## Si(110) with a monolayer of H (one on each outermost Si atom), etch step (*Si)(*SiH)2SiH + HF(g) + HF(g) → (*Si)(*SiH)2SiF + HF(g) + H2(g) (HF replacing H, with a second HF as the proton's relay), 1.25 nm² slab model
HSE06-D3(BJ)//r2SCAN+rVV10 results
remark: its k-points omit Γ, so the gap may be too wide
calculated initial thin-slab band gap including surface states: 2.51 eV
E_HOMO (slab, before reaction, vs. vacuum): -5.54 eV
E_LUMO − E_vac of the slab before reaction: -3.03 eV
calculated gap between the highest occupied and lowest unoccupied levels of the thin slab at the TS, including surface states: 2.45 eV
calculated E_g (thin slab with surface states, after the step, any gaseous product desorbed): 2.51 eV
highest occupied energy level of the slab relative to vacuum after the reaction step and removal of any gaseous product: -5.69 eV

## F/SiO2(0001) (α-quartz, F coverage 9.7 nm⁻²), etch step (*O)2SiF2 + FNO(g) → (*O)SiF3 + *ONO (FNO breaking the Si-O back bond), 1.44 nm² slab model
HSE06-D3(BJ)//r2SCAN+rVV10 results
remark: one edge is a state of the slab's back
calculated initial thin-slab band gap including surface states: 7.75 eV
E_HOMO (slab, before reaction, vs. vacuum): -10.33 eV
E_LUMO − E_vac of the slab before reaction: -2.58 eV
calculated thin-slab band gap including surface states with the products adsorbed: 4.93 eV